| Formula | Case | Functional | Remark | Shortest bond from adsorbate Cl to surface Sr [Å] | Shortest bond from adsorbate B to surface O [Å] | Largest Δd(B-Cl) on adsorption [Å] |
|---|---|---|---|---|---|---|
| BCl3 on the pristine SrO-terminated (001) surface of tetragonal SrTiO3 | molecular adsorption, coverage 0.83 nm⁻² | r2SCAN+rVV10 | the real surface's reconstruction is left out | 2.98 | 1.34 | 0.240 |